1. trigonal Hg1 Mg2 Te4 Zn1(11-20) surface (space group P3m1), d<sub>slab</sub> = 4.5 Å: HSE06 calculated smallest direct gap 3.144 eV
2. Ti5In3 (space group P63/mcm): r²SCAN+D3(BJ)-ATM density of states within about 0.4 eV of the Fermi level 1.065 states/eV per atom
3. IrIn2 (space group Fm-3m), neutral Ir interstitial, 24-atom cell, Ir-rich: r²SCAN-L (remark: doubtful: it includes the strain energy of another functional's geometry) defect formation energy -0.02 eV
4. monoclinic Fe1 Ni4(100) surface (space group C2/m), d<sub>slab</sub> = 3.6 Å: PET-OMat-S (machine-learned potential) surface energy 2.42 J/m2
5. monoclinic Cd1 In1 Li1 Se3(010) surface (space group Cm), d<sub>slab</sub> = 6.3 Å: HSE06 mean distance to the nearest neighbour 2.525 Å, distance between the film's outermost nuclei 4.611 Å, shortest distance between two atoms 2.488 Å
6. CrNi3 (space group P63/mmc), neutral Cr vacancy, 24-atom cell, Ni-rich: HSE06 (remark: doubtful: it includes the strain energy of another functional's geometry) defect formation energy 1.42 eV
7. tetragonal Cu1 In4 Pd5(110) surface (space group P4/mmm), d<sub>slab</sub> = 4.5 Å: r²SCAN mean distance to the nearest neighbour 2.709 Å, distance between the film's outermost nuclei 2.667 Å, shortest distance between two atoms 2.522 Å
8. monoclinic Ni2 Te3 Zr1 (space group P2<sub>1</sub>/m): rev-vdW-DF2 energy of formation -0.54 eV/atom
9. RhPt3 (space group Pm-3m), Pd substituting for Pt, 3.7% Pd: r²SCAN density of states within about 0.4 eV of the Fermi level 1.553 states/eV per atom
10. tetragonal Ag1 La5 Zn4 (space group P4/mmm): PET-OMat-S (machine-learned potential) (remark: without LO-TO splitting) top optical phonon 115 cm-1
11. orthorhombic La1 Mg2 Pd1(100) surface (space group Cmcm), d<sub>slab</sub> = 10.7 Å: r²SCAN mean distance to the nearest neighbour 2.797 Å, distance between the film's outermost nuclei 8.702 Å, shortest distance between two atoms 2.688 Å
12. tetragonal Pt<sub>3</sub>Al (space group P4/mbm), In incorporated on the Al sublattice, 1 out of 8: r²SCAN density of states within about 0.4 eV of the Fermi level 0.523 states/eV per atom
13. SnO2 (space group Fd-3m), (001) surface, 11.2 Å film: SevenNet-l3i5 (machine-learned potential) surface energy 0.82 J/m2
14. CrAl2 (space group Cmcm): r²SCAN lattice constant a 3.120 Å, lattice constant b 13.06 Å, lattice constant c 4.159 Å
15. trigonal Pt1 S1 Se1 (space group P3m1), neutral antisite S on the Se sublattice (site 1 of 3), calculated in a cell of 36 atoms: r²SCAN+rVV10 density of states within about 0.4 eV of the Fermi level 0.076 states/eV per atom
16. I6 Mg2 Sr1, Cl incorporated on the I sublattice (next to 2 Mg and 1 Sr) in a sheet, 1 out of 18: HSE06 ionization energy 7.18 eV
17. Nb5V (space group C2/m), (100) surface, 9.7 Å film: HSE06 work function 3.65 eV
18. monoclinic Ge3 Pt6 Si1 (space group C2/m), neutral antisite Pt on the Ge sublattice (8-fold site), calculated in a cell of 30 atoms: optB88-vdW density of states within about 0.4 eV of the Fermi level 0.350 states/eV per atom
19. hexagonal Co<sub>3</sub>N (tricobalt nitride) (space group P6<sub>3</sub>22): PBEsol density of states within about 0.4 eV of the Fermi level 1.246 states/eV per atom, spin polarisation near the Fermi level -42.70 %, largest spin moment on one atom 0.834 μB
20. PtF3 (space group P321): PBEsol density 6.662 g/cm³, mean distance to the nearest neighbour 2.017 Å, lattice constant a 5.479 Å, lattice constant c 7.249 Å, mean distance from Pt to its 6 nearest neighbours 2.038 Å
21. CsMgI3 (space group P63/mmc): r²SCAN+D4 (remark: doubtful: it includes the strain energy of another functional's geometry) energy of formation -1.68 eV/atom
22. PtNi8 (space group I4/mmm), (110) surface, 10.6 Å film: r²SCAN work function 4.90 eV
23. tetragonal Ga1 In1 Na2 Se4(100) surface (space group I-4), d<sub>slab</sub> = 10.1 Å: HSE06 electron affinity 3.49 eV
24. tetragonal Ag1 As1 Ga2 Se2(100) surface (space group I-4m2), d<sub>slab</sub> = 4.0 Å: HSE12 electron affinity 3.82 eV
25. monoclinic Cd1 Cu2 S3 Se1 Sn1 (space group Cm), neutral antisite S on the Se sublattice, calculated in a cell of 32 atoms: HISS (remark: doubtful) calculated widest gap near the Fermi level 1.441 eV
26. orthorhombic Co1 Mn5(100) surface (space group Cmmm), d<sub>slab</sub> = 7.0 Å: PBEsol (remark: doubtful) net moment 1.28 μB/atom
27. cubic Gd1 Mn3 O12 V4 (space group Im-3), neutral vanadium vacancy, 40 atoms per supercell, pure elements as reference: r²SCAN (remark: doubtful: it includes the strain energy of another functional's geometry) defect formation energy 3.90 eV
28. monoclinic In5 Pt11 (space group P2/m), neutral antisite Pt on the In sublattice (next to 12 Pt), 32-atom supercell, Pt-rich conditions: WC (remark: doubtful: it includes the strain energy of another functional's geometry) defect formation energy 0.80 eV
29. La2ZnVO6 (space group R-3): r²SCAN largest spin moment on one atom 0.833 μB
30. orthorhombic Ir4 Ru1 Sc6 (space group Immm): r²SCAN mean distance from Ru to its 8 nearest neighbours 2.769 Å
31. rhombohedral O6 Ta1 Ti1 V2 (space group R3), neutral antisite Ta on the vanadium sublattice (site 1 of 2), 40 atoms per supercell, pure elements as reference: mBEEF (remark: doubtful: it includes the strain energy of another functional's geometry) defect formation energy 2.17 eV
32. tetragonal Ca1 Hf1 Ni2(110) surface (space group P4/mmm), d<sub>slab</sub> = 6.8 Å: PBEsol density of states within about 0.2 eV of the Fermi level 0.645 states/eV per atom